La5In3Br in P63/mcm / DFT (r2SCAN) / ΔH_f -0.8 eV/atom
Sc3CuS in Cmcm / DFT (r2SCAN) / ΔH_f -0.9 eV/atom
C22H4F8O2 in P-1 / r2SCAN+rVV10 / ΔH_f -0.5 eV/atom
Sc4CoAu3 in P4/mmm / DFT (r2SCAN) / ΔH_f -0.7 eV/atom
Ag2ZnAl3 in P4/mmm / DFT (r2SCAN) / ΔH_f 0.0 eV/atom
RbMnInI4 in P21/m / r2SCAN+U+rVV10 / ΔH_f -1.0 eV/atom
AgAuIn in I4mm / DFT (r2SCAN) / ΔH_f -0.1 eV/atom
C18H14N2 in P21 / r2SCAN+rVV10 / ΔH_f 0.0 eV/atom